hydroxylated monoclinic HfO2(-111), with 2.3 terminal OH and 2.3 bridging OH per nm², surface Hf atom (bonded to 6 O, and to O of the adsorbate; 1.9 Å below the adsorbate-free surface's top heavy atom; one of 2 alike) beside intact adsorbed CoCp(CO)2, coverage 0.76 per nm²
functional: HSE06 ΔSCF on r2SCAN+rVV10 geometries
remark: its lab check passed, but had no case like this; its calibration, in a metal, may not carry over; a bond of the surface opens; less sure, as electrons probably drifted into a level that the hole pulls down; less sure for a transition metal in a compound
Hf 4f7/2 XPS peak position on a binding-energy scale zeroed at the adsorbate-free surface's vacuum level and calibrated with one measured line: 21.47 eV